Calculated properties

Formula & Functional & Remark & Radius of the largest sphere containing no nuclei [Å] \\
\hline
the asymmetric 24.7° tilt grain boundary about [110], (-6 6 5)/(-7 7 1) in fcc Cu & r2SCAN meta-GGA & a lower structure may exist; may depend on the cell's size & 1.98 \\